First-principles data

With MS1, we obtain for Sr$_2$LaRh$_4$Sb$_3$ (C222) a near-Fermi-level density of states (DOS, window half-width ≈ 0.4 eV) of 0.618 states/eV per atom.
Calculations on a substitutional As impurity at the O site (AsO) (site 2 of 2) in minium (Pb$_3$O$_4$) (1 in 16) with mBEEF (remark: doubtful: it includes the strain energy of another functional's geometry) yield an energy of substitution of 4.0 eV.
With r2SCAN+rVV10, we obtain for Sc3PdNi2 (P4/mmm) an E$_f$ of -0.6 eV per atom.
With DFT-PBEsol, we obtain for the neutral Co vacancy (VCo) in BaCoTaO$_5$ (C2/c) (32-atom cell) a near-Fermi-level density of states (DOS, window half-width ≈ 0.4 eV) of 0.180 states/eV per atom, a spin polarization around the Fermi energy of 5.95 %, a net spin magnetisation per cell of 15 μB and a highest spin moment of any atom of 2.907 μB.